DFT results

crystal  space group  theory  volume [Å³ per atom]
tetragonal Sc3As2Te  I4/mmm, tetragonal  DFT (r2SCAN)  22